DFT results

a T-phase (P4mm) BaTiO3 (001) layer between two grounded Pt (001) contacts (17 cation layers, BaO-terminated, -1% biaxial strain, fcc Pt strained to match the film, abrupt interfaces, single domain) was studied in r²SCAN+rVV10 (remark: this method missed its lab check; includes any change in the interface's bonding), where its change in electron barrier height on polarisation reversal (pointing away from the electrode minus towards it) equals -0.46 eV, its change in electron Schottky barrier height on polarization reversal, scaled to a thick film (P away from minus toward the electrode) equals -0.42 eV and its effective charge-screening length l_eff equals -0.047 Å. Within r2SCAN, the (41-51) twin boundary in ruthenium with the hexagonal close-packed structure (remark: not checked against measurements) is found to have a work of separation per unit area of 4.65 J/m². Within PBEsol on rescaled r²SCAN geometries, H migration by the interstitial mechanism in Mo2C (space group Pbcn) (remark: not checked against measurements) is found to have an E_m along [001] (no ZPE) of 0.64 eV and an activation energy for migration parallel to [001] including r2SCAN zero-point energy of 0.71 eV. SiH4 adsorbate on the (110) face of chlorinated rutile TiO2, 2.6 terminal Cl/nm² and 2.6 bridging Cl/nm² (coverage 0.87 per nm², reacted: split into SiH2Cl (with Cl from the surface, on O) and H2 (unbound), 2 Si-H bonds opened and 1 H-H bond formed) was studied in r²SCAN+rVV10 (remark: not checked against measurements; depends on the slab's thickness; other products may be lower), where its reactive adsorption energy from the gas (negative if exothermic) equals -1.62 eV. Within r²SCAN ΔSCF on r²SCAN+rVV10 geometries, a C atom (bonded to H and 2 O) of intact adsorbed HCOOH on fluorinated monoclinic HfO2(-111) with a surface F density of 18.3 × 10¹⁴ cm⁻² (0.76 nm⁻² coverage) (remark: not checked against measurements; the surface is metastable, as it has a lower form; a bond of the surface opens) is found to have an initial-state part of the C 1s shift (relative to C bonded to H and 2 O in gaseous HCOOH) of 2.40 eV. the reaction Sc(cyclo[C(CH2)CHCHCHCH])* → Sc* + cyclo[C(CH2)CHCHCHCH]* on Al/Sc-terminated Al3Sc(111) precovered with 12.1 N per nm² (supercell area of 1.16 nm²) was studied in optB88-vdW//rev-vdW-DF2 (remark: the same calculation in rev-vdW-DF2 missed its lab check on clean surfaces' barriers; the surface itself rearranges; the layer rearranges into a lower form than its reference; the layer has a lower arrangement that the search missed; counts from the reactant's rearranged layer; the top may be too high, as its layer is in a higher form than the reactant's; may include a further rebuilding of the surface), where its forward activation barrier from the adsorbed reactant equals 2.70 eV. the surface reaction CO(ad) → C(ad) + O(ad) on Mo(110) with coadsorbed carbon at 8.9 atoms/nm² (supercell area of 1.12 nm²) was studied in r²SCAN+rVV10//rev-vdW-DF2 (remark: not checked against measurements; the surface itself rearranges; the layer rearranges into a higher form than its reference, and a lower one may exist; the layer has a lower arrangement that the search missed; may include a further rebuilding of the surface), where its ΔE of reaction with adsorbates at infinite separation equals -1.78 eV. V_O near the a-Al2O3/a-SiO2 interface (within a-Al2O3, 5.2 Å beyond interface 1, first shell of 4 Al) was studied in HSE06 (remark: one site in one model; a metastable level; the glass itself may hold the carrier; this method missed its lab check; includes rebonding), where its vertical defect level above the valence band edge of amorphous Al2O3, charge state -1 to 0 equals 3.38 eV, its E(q = 0, geometry of q = -1) − E(q = 0, relaxed geometry) equals 1.95 eV and its mass-weighted displacement ΔQ between charge states 0 and -1 equals 8.7 amu^½ Å. the gas-phase dissociative ionization e⁻ + Sn(OH)(Me-amd) → Sn(OH)⁺ + Me-amd + 2 e⁻ (Me-amd: N,N'-dimethylacetamidinato) was studied in ωB97M-V//ωB97X-D3(BJ) (remark: not checked against measurements), where its thermochemical threshold E_th(0 K) equals 10.16 eV. a 180° wall with an (010) wall plane in the polar o-phase (Pca2_1) of Hf0.5Zr0.5O2 (with the tetragonal pattern kept and the polar layers shifted by half a cell, cations ordered in planes that alternate along c) was studied in HSE06 on r²SCAN+rVV10 geometries (remark: not checked against measurements), where its computed energy band gap (of a single domain, on the supercell's k-mesh) equals 5.62 eV, its computed energy band gap (with the walls, on the supercell's k-mesh) equals 5.59 eV, its VBM energy measured from the VBM of a single domain equals 0.05 eV and its E_c − E_c(single domain) equals 0.01 eV. Cadmium on a lattice site in diamond-cubic germanium (space group Fd-3m) (Δμ_i = 0 for all elements, relative to the elemental phases) was studied in HSE06 (remark: an unsure finite-size correction; not checked against measurements), where its defect formation energy E^f for a mid-gap Fermi level equals 1.68 eV, its lowest-formation-energy charge state at midgap equals -1 e, its ΔE_f(q = 0) with the Fermi energy at the VBM equals 1.81 eV, its ΔE_f(q = -1) with the Fermi energy at the VBM equals 2.06 eV and its ΔE_f(q = -2) with the Fermi energy at the VBM equals 2.52 eV. Within a collision-limit estimate on PBE0-D3(BJ) with Lindemann falloff, the gas-phase reaction NbCp(CO)4 → Nb(CO)4 + Cp (remark: not checked against measurements) is found to have an upper-limit log10 k (k in s⁻¹) at 300 °C with 100 Pa of N2 as bath gas of -19.4. the gas-phase reaction ZnBr2 + H2O → ZnBr(OH) + HBr was studied in PBE0-D3(BJ)//ωB97M-V (remark: not checked against measurements; the saddle lies below the separated products; the barrier from the reactants' complex may be much higher), where its single-step enthalpy of the transition state relative to separated reactants at 298 K equals 70.5 kJ/mol. Within r²SCAN+rVV10//rev-vdW-DF2, COOH* → CO* + OH* on the N-terminated ε-TaN(10-11) surface (remark: not checked against measurements) is found to have a ΔE of reaction with adsorbates at infinite separation of -1.00 eV. Within HSE06 on r²SCAN geometries, a Zn atom (neighbours O at 1.99, 2.06, 2.13 and 2.19 Å; H at 1.79 Å; nearest metal Zn at 2.86 Å; 1.79 Å from the defect) at interstitial H (charge 0; as H on metal; nearest metals Zn at 1.7 Å, Zn at 1.8 Å, Zn at 2.4 Å, Zn at 2.7 Å and Zn at 3.4 Å) in non-crystalline Ga-Zn oxide of metal composition Ga:Zn = 1:5 (remark: a learned potential made the glass; the structure isn't a minimum in HSE06; the isotropic part lacks core polarization; this form is never the stable one in HSE06) is found to have an isotropic value of the ⁶⁷Zn hyperfine A tensor of -10.5 MHz, a principal ⁶⁷Zn hyperfine coupling constant of smallest magnitude of 0.6 MHz, an intermediate-magnitude ⁶⁷Zn A-tensor principal component of -14.0 MHz and a principal ⁶⁷Zn hyperfine coupling constant of largest magnitude of -18.0 MHz. polar orthorhombic (Pca21) ZrO2 with Bi on 12.5% of the cation sites and compensating vacancies on 3.12% of the O sites (stress-free, one quasi-random Zr28Bi4O62 cell, single domain, axis 1 the long one and 3 along the polarization as counted from fluorite) was studied in r²SCAN+rVV10, where its clamped-ion term e33^(0) equals 0.64 C m⁻², its internal-strain contribution to the piezoelectric constant e33 equals -2.48 C m⁻² and its unrelaxed-ion elastic constant C33 equals 390 GPa. Within LAK ΔSCF on r²SCAN geometries, an In atom (with a share of the trapped electrons; neighbours O at 2.11, 2.20, 2.24 and 2.31 Å; nearest metal In at 2.71 Å; 4.65 Å from the defect) at an O vacancy holding one H (charge -1; as H on metal; the missing O was bonded to 2 In and 2 Ga; nearest metals Ga at 2.0 Å, In at 2.2 Å, In at 2.4 Å, Ga at 2.5 Å and Ga at 3.3 Å) in amorphous In-Ga oxide (In:Ga = 3:1) (remark: not checked against measurements; a learned potential made the glass; it may ionize in a larger cell; metals trap two of the electrons, and in HSE06 such forms are almost never as stable as charge +1; includes a lasting rearrangement of the glass; without the cell's charged background, about 0.2 eV higher per unit of positive charge) is found to have an In 3d binding energy relative to the average for indium in the defect-free film of -0.84 eV. Within r²SCAN+rVV10//PBE0-D3(BJ), the gas-phase reaction Ir(cod)Cp → Ir(cyclo[CH2CH2CHCHCH2CHCHCH])Cp + H (cod: 1,5-cyclooctadiene) (remark: not checked against measurements) is found to have an enthalpy of reaction at 298 K of 359.5 kJ/mol. An ordered monolayer of the thiol C8H18S (R-SH → RS* + ½ H2, R = octyl) on clean Ir(111) (molecular coverage 5.24 nm⁻², 1 per periodic cell) was studied in optB88-vdW on rev-vdW-DF2 geometries (remark: not checked against measurements; a thicker slab probably binds a little more strongly), where its monolayer formation energy per molecule from the uncoated substrate and the vapor (negative values favorable) equals -2.37 eV. Within B2GP-PLYP-D3(BJ)//ωB97X-D3(BJ), the gas-phase dissociative electron attachment e⁻ + BCl2(OSiMe3) → BCl2⁻ + OSiMe3 (remark: not checked against measurements) is found to have a thermochemical threshold E_th(0 K) of 5.31 eV. Within r²SCAN+rVV10, an inhibitor layer of bis(dimethylamino)dimethylsilane (bound by SiMe2(NMe2)2 → SiC4H12N* + C2H6N*) on bare W(110) (1.48 nm² cell, 0.7 molecules per nm²) is found to have an average length of the Si–W bonds anchoring the molecules to the surface of 2.68 Å, an average length of the N–W bonds anchoring the molecules to the surface of 2.27 Å, a mean fragment charge (Bader) for the largest adsorbed piece of a molecule of -0.34 e and a change in the cell's dipole moment from the uninhibited surface (positive if its positive end points outward) of 1.05 e Å. Within r²SCAN-D4//ωB97X-D3(BJ), the reaction AuBr3(g) + e⁻ → AuBr2⁻(g) + Br(g) (remark: not checked against measurements) is found to have a thermochemical threshold E_th(0 K) of -2.94 eV. one Re atom on free-standing monolayer 1H-MoS2 with a vacancy of one Mo and all its six S neighbours (at the transition state for passing through) was studied in r²SCAN+rVV10, where its distortion energy of the sheet equals 1.40 eV. Within LDA on r²SCAN+rVV10 geometries, a shorted Hf0.5Zr0.5O2 FeCAP (Pca21 phase, (001) orientation) with VN(110) on both sides (8 cation planes thick, ordered alloy, rock-salt VN strained to fit the film, single domain, polarization counted from cubic fluorite) (remark: the same calculation in r2SCAN+rVV10 missed its lab check; the electrode is strained by up to 6.4%; an electrode reconstructed; an interface reacted; includes any change in the interface's bonding) is found to have a change in electron barrier height on polarisation reversal (pointing away from the electrode minus towards it) of 0.29 eV.